Simulation summary

formula; case; functional; remark; XPS chemical shift of C 1s vs. C bonded to 4 H in CH₄(g) [eV]
α-cristobalite SiO2(101) with 4.9 single silanols per nm²; "C atom (in C8H17N2Ni; bonded to H, N and 2 C; C-N 1.47 Å, C-C 1.52 to 1.53 Å) of the adsorbed product of the step O-H* + Ni(iPr-amd)2 → O-Ni(iPr-amd)* + HiPr-amd (iPr-amd = N,N'-diisopropylacetamidinato), coverage 0.61 per nm²"; HSE06 ΔSCF on r²SCAN+rVV10 geometries; "not checked against measurements; the product may have lower forms"; 0.55